First-principles data

## Ga$_{4}$Te$_{5}$S in No. 1
DFT (PBE) results
average distance from Te to its 2 nearest neighbors: 2.650 Å